Computed values

Crystal & System & Method & Remark & Result \\
\hline
Rh(acac)(cod) adsorbed on Rh(211) precovered with 1.1 acac per nm² & 1.78 nm² cell, acac: acetylacetonate, cod: 1,5-cyclooctadiene & r2SCAN+rVV10//rev-vdW-DF2 & the same calculation in rev-vdW-DF2 missed its lab check on clean surfaces; the slab's lower magnetic state isn't used & adsorption energy (negative values indicate binding) -4.20 eV; ΔE_ads relative to the clean surface (positive = weaker adsorption) 0.06 eV \\
amorphous phase of GeS2 & reaction Ge-S + NH3 → Ge-NH2 + H-S of one molecule with one Ge-S bond, site selected as typical, Ge–S distance 2.21 Å, first shell of 4 S for the attacked Ge and 2 Ge for the leaving S, Ge–S–Ge = 99° & PBE0-D3(BJ) on r2SCAN+rVV10 geometries & not checked against measurements; a learned potential made the glass & energy of the molecular precursor state relative to the gas-phase molecule plus the empty glass -0.63 eV \\